Calculations on Pd in Fm-3m (+1.5% biaxial strain in the (111) plane) with vdW-DF3-opt1 yield a DOS near EF (about ±0.2 eV) of 2.278 states/eV per atom and a mean Fermi speed of 2.849 10⁵ m/s.

With HSE06, we obtain for monoclinic CoAu3Cu in C2/c (remark: not the ground state) a DOS near EF (about ±0.2 eV) of 0.237 states/eV per atom, a near-EF spin polarization of -5.39 % and a largest local magnetic moment (spin contribution) of 2.099 μ_B.

With GAM, we obtain for Ta5WCr4 in P4/mmm a DOS near EF (about ±0.2 eV) of 1.064 states/eV per atom.

Calculations on hexagonal YNiIn in P-62m (+2% biaxial strain in the (10-10) plane) with OFR2 yield a DOS near EF (about ±0.2 eV) of 0.807 states/eV per atom.

With MVS, we obtain for tetragonal Ag9Li in P4/m a DOS near EF (about ±0.2 eV) of 0.270 states/eV per atom.

Calculations on InTe in Pm-3m with PBEsol yield a DOS near EF (about ±0.2 eV) of 0.659 states/eV per atom and a mean Fermi speed of 7.728 10⁵ m/s.

Calculations on trigonal TaRu2P2 in P-3m1 with optPBE-vdW yield a DOS near EF (about ±0.2 eV) of 0.748 states/eV per atom.

Calculations on rhombohedral Sc4Ni3In in R-3m (on the lattice of Sc4Pd3In) with r²SCAN yield a DOS near EF (about ±0.2 eV) of 0.657 states/eV per atom, a GH of 29.82 GPa, a Hill Young's modulus EH of 77.73 GPa, a C11 of 105.9 GPa, a C12 of 56.71 GPa and a C13 of 39.10 GPa.